* BiS₃Sb (space group C2/m, no. 12): r2SCAN+rVV10 (remark: doubtful: it includes the strain energy of another functional's geometry) formation enthalpy -0.38 eV atom⁻¹